Simulation summary

formula, case, theory, remark, minimum approach distance at an energy of 1 eV [Å], minimum approach distance at an energy of 3 eV [Å], minimum approach distance at an energy of 10 eV [Å], minimum approach distance at an energy of 30 eV [Å], minimum approach distance at an energy of 100 eV [Å], minimum approach distance at an energy of 300 eV [Å]
isolated neutral B–K diatomic system, "lowest-energy electronic solution found, head-on encounter, energy as E_CM", scalar-relativistic MP2, not checked against measurements, 1.895, 1.646, 1.271, 0.994, 0.733, 0.4904